DFT results

bare Ru(0001), surface Ru atom (bonded to H and 9 Ru, and to C of the adsorbate; level with the adsorbate-free surface's top heavy atom; one of 2 alike) beside the adsorbed product of the step Et* → CH2=CH2* + H* (earlier: Et is adsorbed alone), coverage 0.99 per nm² by r2SCAN on r2SCAN+rVV10 geometries (remark: the product may have lower forms) → Q_Bader of Ru (ground state) 0.03 e, final-state partial charge on Ru from Bader analysis, including the charge of the core hole -0.24 e